We ran DFT (r2SCAN) on the (0001) surface plane of Mg3Ga3N5 in R-3m and found that its IP is 3.62 eV.
We ran DFT (r2SCAN) on the (111) surface plane of HgIr2Se4 in Fd-3m and found that its IP is 4.83 eV.
We ran DFT (r2SCAN) on the (010) surface of CsBiMo2O8 in Pccm and found that its IP is 4.44 eV.
We ran DFT (r2SCAN) on the (010) surface plane of KBaWN3 in Cmce and found that its IP is 2.94 eV.
When the (001) surface plane of AgI (silver monoiodide) in P4/nmm is calculated with r2SCAN+rVV10, the IP is 5.11 eV.
We ran r2SCAN+rVV10 on the (100) surface of InGaAs2 in Pmn21 and found that its IP is 5.15 eV.
When the (11-20) surface plane of KNbTe2 in P6_3/mmc is calculated with r2SCAN+rVV10, the IP is 3.69 eV.
We ran r2SCAN+rVV10 on the (101) surface of K4SnSe4 in P-421c and found that its IP is 4.21 eV.
When the (110) surface of MgZnSe2 in Pna21 is calculated with r2SCAN+rVV10, the IP is 6.45 eV.
We ran r2SCAN+rVV10 on the (0001) surface plane of Ge2TeBr2 in R-3m and found that its IP is 6.00 eV.
When the (100) surface plane of Ba2Al2Se5 in Pbca is calculated with r2SCAN+rVV10, the IP is 4.98 eV.
We ran r2SCAN+rVV10 on the (100) surface of K2PdAs2 in Cmcm and found that its IP is 2.47 eV.
When the (01-12) surface plane of CrRhO3 in R-3 is calculated with r2SCAN+U, the IP is 5.04 eV.
When the (116) surface plane of La2MoO6 in I4_1/acd is calculated with DFT (r2SCAN), the IP is 6.33 eV.
We ran DFT (r2SCAN) on the (010) surface plane of TlSbO2 in C2/c and found that its IP is 4.82 eV.
When the (011) surface plane of LaLuSe3 in Pnma is calculated with r2SCAN+rVV10, the IP is 5.56 eV.
When the (110) surface plane of Cs2ThCl4F2 in C2/m is calculated with r2SCAN+rVV10, the IP is 6.98 eV.
When the (101) surface plane of schiavinatoite (NbBO4) is calculated with DFT (r2SCAN), the IP is 7.45 eV.
When the (0001) surface plane of 1T-titanium disulphide in P-3m1 is calculated with r2SCAN+D4, the IP is 6.08 eV.
We ran r2SCAN+U on the (1-13) surface of Ni7Co2O10 in P-1 and found that its IP is 5.21 eV.
When the (100) surface plane of CaO (burnt lime) in I4/m is calculated with DFT (r2SCAN), the IP is 4.18 eV.
When the (110) surface plane of BaO (baria) in I4_1md is calculated with DFT (r2SCAN), the IP is 3.07 eV. In experiments on BaO (Fm-3m), the ionisation energy is 5 eV (photoemission threshold).
We ran DFT (r2SCAN) on the (023) surface plane of karrooite (magnesium dititanate) in Cmcm and found that its IP is 7.13 eV.
We ran r2SCAN+rVV10 on the (010) surface plane of KTcO4 (potassium tetraoxotechnetate(VII)) in Pbcn and found that its IP is 7.87 eV.
We ran DFT (r2SCAN) on the (010) surface of Al2O3 in C2/c and found that its IP is 7.67 eV.
When the (100) surface plane of orthorhombic magnesium silicon nitride is calculated with DFT (r2SCAN), the IP is 4.91 eV.
We ran DFT (r2SCAN) on the (103) surface plane of NaBe2BO4 in I-42m and found that its IP is 4.14 eV.
We ran DFT (r2SCAN) on the (10-3) surface plane of ordered Sn0.1Si0.9 in P2_1 and found that its IP is 4.85 eV.
When the (11-22) surface of 6H-BaGeO3 in P63/mmc is calculated with DFT (r2SCAN), the IP is 5.47 eV.
When the (100) surface plane of Ca3AlP3 in Pnma is calculated with DFT (r2SCAN), the IP is 3.48 eV.
When the (102) surface of MgGa2SnAs4 in I-42m is calculated with r2SCAN+rVV10, the IP is 5.19 eV.
We ran DFT (r2SCAN) on the (0001) surface plane of Sr2OF2 in P-3m1 and found that its IP is 6.00 eV.